DFT results

When InGaAlP3 (P3m1, trigonal) is calculated with LDA, the hole mass (harmonic mean over directions) is 0.238 m_e.

We ran PBE+D3(BJ) on TiSn2S4Se2 (P3m1, trigonal) and found that its volume is 22.2 Å³ per atom.

When bromargyrite (AgBr) ((111) plane strained biaxially by +1%, remaining dimensions unchanged) is calculated with PBEsol, the electron effective mass is 0.18 electron masses. Experiment gives unstrained AgBr (Fm-3m) an electron mass of 0.289 m_e.

We ran PBE on Sc5InN6 (Cmmm) (+1.5% biaxial strain in the (100) plane, other dimensions held) and found that its electron effective mass is 0.28 electron masses.